Calculated properties

cleavage of the SnH2Cl–H bond in gas-phase SnH3Cl; ωB97M-V//ωB97X-D3(BJ) (remark: not checked against measurements); bond dissociation energy at 0 K 3.14 eV
dissociation of gaseous Zn(OAc)2 into Zn(OAc) and OAc; PBE0-D3(BJ)//ωB97X-D3(BJ) (remark: not checked against measurements); bond dissociation energy at 0 K 4.22 eV
dissociation of gaseous MgCl(NCO) into MgCl and NCO; B2GP-PLYP-D3(BJ)//ωB97X-D3(BJ) (remark: not checked against measurements); bond dissociation energy at 0 K 4.80 eV
cleavage of the Mo(CF3)Cl4–Cl bond in gas-phase Mo(CF3)Cl5; r2SCAN-D4//ωB97X-D3(BJ) (remark: not checked against measurements); bond dissociation energy at 0 K 1.78 eV